| Compound | Case | Method | Remark | Log10 of the reaction probability per collision from the gas (300 °C, if the layer doesn't block it) |
|---|---|---|---|---|
| *MoO₂Cl₂ → *MoO₂Cl + *Cl on Mo(110) predosed with oxygen to 6.2 atoms nm⁻² | 1.12 nm² cell | harmonic transition-state theory on rev-vdW-DF2 | this method missed its lab check on clean surfaces' barriers; the layer rearranges into a higher form than its reference, and a lower one may exist; no saddle, and the path may rise further; may be too fast, as any rise to the separated fragments isn't counted | 0.0 |
| reaction Ru(CH2CHCHCH2)(PhEt)* → Ru(CH2CHCHCH2)* + PhEt* on Ru(0001) precovered with 3.8 NH per nm² | 1.59 nm² cell, PhEt: ethylbenzene | harmonic transition-state theory on optB88-vdW//rev-vdW-DF2 | the same calculation in rev-vdW-DF2 missed its lab check on clean surfaces' barriers; may be too fast, as any rise to the separated fragments isn't counted | 0.0 |